Computed values

At the r2SCAN+rVV10 level, the ligand transfer F* + SiBr(CH3)3 → Br* + SiF(CH3)3, which hands Br to a top Si atom (originally bonded to 3 O and 1 F) on α-cristobalite SiO2(101) with an F coverage of 4.9 nm⁻² (1.63 nm² surface cell) shows a q_Bader(F, reacting atom) at the TS of -0.92 e and a q_Bader(Br, reacting atom) at the TS of -0.66 e. According to r2SCAN+rVV10, the ligand transfer F* + SnCl4 → Cl* + SnFCl3, which hands Cl to a top Hf atom (originally bonded to 6 F) on amorphous HfF4 (1.39 nm² cell) (remark: one site of one small amorphous model) has a q_Bader(F, reacting atom) at the TS of -0.74 e, a q_Bader(Hf, reacting atom) at the TS of 2.84 e, a q_Bader(Sn, reacting atom) at the TS of 2.25 e and a q_Bader(Cl, reacting atom) at the TS of -0.62 e.